SrHfMo2P6 [Pma2], +1% biaxial strain in the (001) plane; GGA-PBE; DOS near E_F (about ±0.4 eV): 0.412 states/eV per atom
CoNiSi₄ [I4₁/amd, #141], -0.8% uniaxial deformation along [110]; rSCAN; DOS near E_F (about ±0.4 eV): 0.180 states/eV per atom
FeLi₂O₃ [C2/m, #12]; GGA-PBEsol; DOS near E_F (about ±0.4 eV): 0.417 states/eV per atom; spin polarization around the Fermi energy: -99.59 %; largest atomic spin magnetic moment: 1.681 μB
ordered W₀.₂₅Mo₀.₇₅C [P6₃/mmc, #194]; SCAN; DOS near E_F (about ±0.4 eV): 0.324 states/eV per atom